First-principles data

crystal & case & functional & remark & result \\
\hline
adsorbate-free Mo(110) & Cl atom (bonded to Ta, and to Mo of the surface; one of 2 alike) of intact adsorbed TaCl5, surface concentration Γ = 0.89 nm⁻² & r²SCAN ΔSCF on r²SCAN+rVV10 geometries & not checked against measurements; at best metastable, as a reacted form is lower & core-level Cl 2p3/2 binding-energy shift (relative to Cl bonded to Ta in gaseous TaCl5, 2.32 Å from its heavy neighbour, after adding the adsorbate-free surface's work function) -2.03 eV; initial-state part of the Cl 2p3/2 shift (relative to Cl bonded to Ta in gaseous TaCl5, 2.32 Å from its heavy neighbour, after adding the adsorbate-free surface's work function) 0.41 eV; final-state (screening) part of the Cl 2p3/2 shift (relative to Cl bonded to Ta in gaseous TaCl5, 2.32 Å from its heavy neighbour, after adding the adsorbate-free surface's work function) -2.44 eV \\
bare (0001) surface of α-Al2O3 & Cl atom (bonded to Al of the surface; Cl-surface Al 2.13 Å) of the adsorbed product of the step HfCl3* → HfCl2* + Cl* (earlier: HfCl4 dissociates at its bond to Cl), surface concentration Γ = 0.73 nm⁻² & HSE06 ΔSCF on r²SCAN+rVV10 geometries & not checked against measurements; the product may have lower forms & core-level Cl 2p3/2 binding-energy shift (relative to Cl bonded to Hf in gaseous HfCl4) -3.08 eV \\
amorphous HfO2 surface at a coverage of 6.7 OH per nm² & Cl atom (in Cl3Si; bonded to Si; one of 3 alike) of reacted SiCl4 (split into Cl3Si (on O) and Cl (on Hf)), surface concentration Γ = 0.84 nm⁻² & r²SCAN ΔSCF on r²SCAN+rVV10 geometries & not checked against measurements; one small patch, and a learned potential made the glass; other products may be lower & core-level Cl 2p3/2 binding-energy shift (relative to Cl bonded to Si in gaseous SiCl4) -1.63 eV; initial-state part of the Cl 2p3/2 shift (relative to Cl bonded to Si in gaseous SiCl4) -0.72 eV; final-state (screening) part of the Cl 2p3/2 shift (relative to Cl bonded to Si in gaseous SiCl4) -0.91 eV \\
amorphous InGaZnO4 surface at a coverage of 6.9 OH per nm² & Cl atom (in Cl4Si2; bonded to Si; one of 4 alike) of the adsorbed product of the step O-H* + O-Si(SiCl3)Cl2* → (O)2Si(SiCl3)Cl* + HCl (earlier: Si2Cl6 binds at O-H and loses Cl as HCl; SiCl3 = trichlorosilyl), surface concentration Γ = 0.86 nm⁻² & PBEsol ΔSCF on r²SCAN+rVV10 geometries & not checked against measurements; one small patch, and a learned potential made the glass; the surface is metastable, as it has a lower form; the product may have lower forms & core-level Cl 2p3/2 binding-energy shift (relative to Cl bonded to Si in gaseous Si2Cl6) -1.31 eV \\
clean RuAl(110) surface & Cl atom (bonded to 2 Ru and Al of the surface) of reacted SiMe3Cl (split into C2H6Si (on Ru), CH3 (on Ru) and Cl (on Al and Ru)), surface concentration Γ = 1.00 nm⁻² & PBEsol ΔSCF on r²SCAN+rVV10 geometries & not checked against measurements; other products may be lower & core-level Cl 2p3/2 binding-energy shift (relative to Cl bonded to Si in gaseous SiMe3Cl, after adding the adsorbate-free surface's work function) -1.57 eV \\
bare Ru(0001) & Cl atom (in CH3AlCl; bonded to Al, and to Ru of the surface) of reacted AlMeCl2 (split into CH3AlCl (on Ru) and Cl (on Ru)), coverage 0.99 per nm² & r²SCAN ΔSCF on r²SCAN+rVV10 geometries & not checked against measurements; other products may be lower & core-level Cl 2p3/2 binding-energy shift (relative to Cl bonded to Al in gaseous AlMeCl2, after adding the adsorbate-free surface's work function) -2.36 eV; initial-state part of the Cl 2p3/2 shift (relative to Cl bonded to Al in gaseous AlMeCl2, after adding the adsorbate-free surface's work function) 0.75 eV; final-state (screening) part of the Cl 2p3/2 shift (relative to Cl bonded to Al in gaseous AlMeCl2, after adding the adsorbate-free surface's work function) -3.11 eV \\
amorphous SiO2 with 4.1 Si-CH3 groups/nm² & Cl atom (bonded to Si of the surface) of reacted BCl3 (split into CH3BCl2 (with CH3 from the slab, with no bond to the surface) and Cl (on Si)), surface concentration Γ = 0.69 nm⁻² & r²SCAN ΔSCF on r²SCAN+rVV10 geometries & not checked against measurements; one small patch, and a learned potential made the glass; other products may be lower & core-level Cl 2p3/2 binding-energy shift (relative to Cl bonded to B in gaseous BCl3) -1.99 eV; initial-state part of the Cl 2p3/2 shift (relative to Cl bonded to B in gaseous BCl3) -1.03 eV; final-state (screening) part of the Cl 2p3/2 shift (relative to Cl bonded to B in gaseous BCl3) -0.96 eV \\
bare (010) surface of NiSi (space group Pnma, b < a and b < c) & Cl atom (bonded to Si, and to Ni of the surface; one of 2 alike) of intact adsorbed SiCl4, surface concentration Γ = 0.89 nm⁻² & PBEsol ΔSCF on r²SCAN+rVV10 geometries & not checked against measurements; the thin slab distorts; the surface is metastable, as it has a lower form; at best metastable, as a reacted form is lower & core-level Cl 2p3/2 binding-energy shift (relative to Cl bonded to Si in gaseous SiCl4, after adding the adsorbate-free surface's work function) -3.46 eV \\
clean Si(100)-p(2×2) surface with asymmetric dimers & Cl atom (bonded to Si of the surface; one of 2 alike) of reacted SOCl2 (split into OS (on Si) and 2 × Cl (on Si)), surface concentration Γ = 0.85 nm⁻² & HSE06 ΔSCF on r²SCAN+rVV10 geometries & not checked against measurements; other products may be lower & core-level Cl 2p3/2 binding-energy shift (relative to Cl bonded to S in gaseous SOCl2) -2.59 eV \\
clean TiN(100) surface & Cl atom (bonded to Si, and to Ti of the surface) of intact adsorbed SiMe3Cl, surface concentration Γ = 0.86 nm⁻² & r²SCAN ΔSCF on r²SCAN+rVV10 geometries & not checked against measurements; at best metastable, as a reacted form is lower; the hole is probably overscreened in this small cell & core-level Cl 2p3/2 binding-energy shift (relative to Cl bonded to Si in gaseous SiMe3Cl, after adding the adsorbate-free surface's work function) -1.17 eV; final-state (screening) part of the Cl 2p3/2 shift (relative to Cl bonded to Si in gaseous SiMe3Cl, after adding the adsorbate-free surface's work function) -2.02 eV \\
adsorbate-free W(110) & Cl atom (bonded to Hf) of intact adsorbed HfCl4, surface concentration Γ = 0.88 nm⁻² & r²SCAN ΔSCF on r²SCAN+rVV10 geometries & not checked against measurements; a charge-transfer final state, so the main line may lie higher & core-level Cl 2p3/2 binding-energy shift (relative to Cl bonded to Hf in gaseous HfCl4, after adding the adsorbate-free surface's work function) -2.98 eV; final-state (screening) part of the Cl 2p3/2 shift (relative to Cl bonded to Hf in gaseous HfCl4, after adding the adsorbate-free surface's work function) -2.02 eV \\
adsorbate-free Ir(111) & Cl atom (bonded to 3 Ir of the surface) of reacted SiCl4 (split into Cl3Si (on Ir) and Cl (on Ir)), surface concentration Γ = 0.98 nm⁻² & PBEsol ΔSCF on r²SCAN+rVV10 geometries & not checked against measurements; other products may be lower & core-level Cl 2p3/2 binding-energy shift (relative to Cl bonded to Si in gaseous SiCl4, after adding the adsorbate-free surface's work function) -2.16 eV \\
adsorbate-free Rh(111) & Cl atom (in CH3Cl2Si; bonded to Si, and to Rh of the surface; one of 2 alike) of reacted SiMeCl3 (split into CH3Cl2Si (on Rh) and Cl (on Rh)), surface concentration Γ = 1.01 nm⁻² & PBEsol ΔSCF on r²SCAN+rVV10 geometries & not checked against measurements; other products may be lower & core-level Cl 2p3/2 binding-energy shift (relative to Cl bonded to Si in gaseous SiMeCl3, after adding the adsorbate-free surface's work function) -1.93 eV \\
β-Si3N4(0001) (6.0 NH2/nm², 6.0 NH/nm²) & Cl atom (bonded to Hf; accepting an H bond from N; one of 3 alike) of intact adsorbed HfCl4, surface concentration Γ = 0.67 nm⁻² & PBEsol ΔSCF on r²SCAN+rVV10 geometries & not checked against measurements & core-level Cl 2p3/2 binding-energy shift (relative to Cl bonded to Hf in gaseous HfCl4) -2.64 eV \\
bare CoSi2(111), ending in a Si-Co-Si trilayer & Cl atom (bonded to Si and Co of the surface) of reacted TiCl4 (split into Cl3Ti (on Co and Si) and Cl (on Co and Si)), coverage 0.91 per nm² & RPBE ΔSCF on r²SCAN+rVV10 geometries & not checked against measurements; other products may be lower & core-level Cl 2p3/2 binding-energy shift (relative to Cl bonded to Ti in gaseous TiCl4, after adding the adsorbate-free surface's work function) -1.92 eV \\
clean NiAl(110) surface & Cl atom (in Cl3MoO; bonded to Mo, and to Al of the surface; Cl-Mo 2.42 Å, Cl-surface Al 2.39 Å; one of 2 alike) of reacted MoOCl4 (split into Cl3MoO (on Al and Ni) and Cl (on Al and Ni)), surface concentration Γ = 1.08 nm⁻² & PBEsol ΔSCF on r²SCAN+rVV10 geometries & not checked against measurements; other products may be lower & core-level Cl 2p3/2 binding-energy shift (relative to Cl bonded to Mo in gaseous MoOCl4, after adding the adsorbate-free surface's work function) -2.00 eV \\
adsorbate-free Al(111) & Cl atom (bonded to Al of the surface) of the adsorbed product of the step MoO2Cl2 → MoO2Cl* + Cl*, surface concentration Γ = 0.91 nm⁻² & PBEsol ΔSCF on r²SCAN+rVV10 geometries & not checked against measurements; not fully relaxed in its magnetic state; the product may have lower forms & core-level Cl 2p3/2 binding-energy shift (relative to Cl bonded to Mo in gaseous MoO2Cl2, after adding the adsorbate-free surface's work function) -4.20 eV \\